According to r2SCAN, NaCmMo$_{2}$O$_{8}$ (space group #82) has an electron density of states mass of 3.7 m_e, an effective density of conduction states at 300 K of 1.8e+20 per cm³, a distance to the next conduction band of its spin of 0.16 eV, a hole mass of 16 m_e, a hole density of states mass of 12 m_e and an effective density of valence states at 300 K of 1e+21 per cm³.
At the r2SCAN+rVV10 level, LiGa(NH$_{2}$)$_{4}$ (space group #14) shows a quadrupole coupling size (Ga) of 5.37 MHz and a highest NQR line (Ga) of 2.79 MHz.
At the r2SCAN level, AlNb$_{3}$(AsO$_{4}$)$_{6}$ (space group #146) shows a mean electron mass of 7.20 electron masses.
According to r2SCAN+U, KV(SO$_{4}$)$_{2}$ (space group #148) has an other spins edge below the valence band top of 1.50 eV and an other spins edge above the conduction band bottom of 1.31 eV.
At the r2SCAN level, Mg$_{3}$Zr$_{2}$Pt$_{2}$ (space group #166) shows an interband ε2 (0.5 eV) of 54, an interband ε2 (0.75 eV) of 30, an interband ε2 (1 eV) of 27, an interband ε2 (1.25 eV) of 26, an interband ε2 (1.5 eV) of 14 and an interband ε2 (2 eV) of 18.
According to r2SCAN, Au3Ga (space group Cmcm) has a nearest neighbours (Au–Ga) of 2.66 Å.
At the r2SCAN level, Hf$_{2}$Cu$_{2}$Sn (space group #65) shows a permittivity at 633 nm (ε1) of 4.5 and a permittivity at 633 nm (ε2) of 23.
At the r2SCAN+rVV10 level, InSn(BF$_{4}$)F$_{2}$ (space group #5) shows a gap slope with pressure of -874 meV/GPa, a calculated gap slope with log volume of 5.29 eV and a hydrostatic bulk modulus of 6.1 GPa.
At the r2SCAN level, Ce$_{2}$In (space group #194) shows a mean Bader basin volume (Ce) of 26.8 Å³ and a mean Bader basin volume (In) of 37.5 Å³.
At the r2SCAN+rVV10 level, Cs4FeSe4 (space group P42/nmc) shows a hole mass (in the ab plane) of 1.7 m_e and a hole mass (along c) of 6.0 m_e.
At the r2SCAN level, ZrCrAl$_{4}$ (space group #51) shows an electrons per atom (filled shells, Zr 4d) of 3.1, a band centre from the Fermi level (filled shells, Zr 4d) of -2.08 eV, an electrons per atom (filled shells, Cr 3d) of 5.4, a band centre from the Fermi level (filled shells, Cr 3d) of -1.89 eV, an electrons per atom (filled shells, Al 3p) of 2.2 and a band centre from the Fermi level (filled shells, Al 3p) of -3.64 eV.
At the r2SCAN level, SrMgAlSn$_{2}$ (space group #119) shows an interband ε2 (0.5 eV) of 22, an interband ε2 (0.75 eV) of 14, an interband ε2 (1 eV) of 15, an interband ε2 (1.25 eV) of 15, an interband ε2 (1.5 eV) of 19 and an interband ε2 (2 eV) of 20.
According to r2SCAN+rVV10, Ga2Te2Se (space group Cc) has a band centre from the valence band top (filled shells, Te 5p) of -2.59 eV, an electrons per atom (filled shells, Se 4p) of 4.5 and a band centre from the valence band top (filled shells, Se 4p) of -2.18 eV.
According to r2SCAN, EuNpN$_{3}$ (space group #74) has a site moments (Eu) of 6.31 μB and a site moments (Np) of 0.95 μB.
At the r2SCAN level, LaSc$_{2}$P$_{3}$ (space group #164) shows an absorption of a small sphere in water (400 to 700 nm) of 12 μm²/μm³ and an absorption of a small sphere in water (700 to 1350 nm) of 4.6 μm²/μm³.
According to HSE06, NH4(HCl)4Cl (space group I41/a) has a calculated band gap of 7.0 eV.